TiVO3 (R3c)
functional: HSE06 (on a learned potential's structures, which DFT didn't relax again where its forces were small, with any size correction from that potential's own relaxations, and in HSE06's lattice)
Em(V_O) along the lowest-barrier path (HSE06): 1.00 eV

calcite-type AlBO3 (R-3c), ion: O, by: vacancy, directions: 1
functional: HSE06 (on a learned potential's structures, which DFT didn't relax again where its forces were small, with any size correction from that potential's own relaxations, and in HSE06's lattice)
Em(V_O) along the lowest-barrier path (HSE06): 1.30 eV

brookite TiO2 (Pbca), ion: O, by: vacancy, directions: 1
functional: a search for hops corrected in HSE06 (with a learned potential, which alone relaxed some or all structures)
Em(V_O) along the lowest-barrier path (HSE06): 1.36 eV

FeTi3TaO10 (Imma), ion: O, by: vacancy, directions: 1
functional: a search for hops corrected in HSE06 (with a learned potential, which alone relaxed some or all structures)
remark: here with no correction for the supercell's size
Em(V_O) along the lowest-barrier path (HSE06): 0.21 eV

Tb2Ge2O7 (Fd-3m), ion: O, by: vacancy, directions: 1
functional: a search for hops corrected in HSE06 (with a learned potential, which alone relaxed some or all structures)
remark: here with no correction for the supercell's size
Em(V_O) along the lowest-barrier path (HSE06): 0.49 eV

AlWO4 (C2/m), ion: O, by: vacancy, directions: 1
functional: HSE06 (on a learned potential's structures, which DFT didn't relax again where its forces were small, with any size correction from that potential's own relaxations, and in HSE06's lattice)
remark: here with no correction for the supercell's size
Em(V_O) along the lowest-barrier path (HSE06): 1.29 eV

MgCdO2 (R-3m)
functional: HSE06 (on a learned potential's structures, which DFT didn't relax again where its forces were small, with any size correction from that potential's own relaxations, and in HSE06's lattice)
remark: here with no correction for the supercell's size
Em(V_O) along the lowest-barrier path (HSE06): 1.35 eV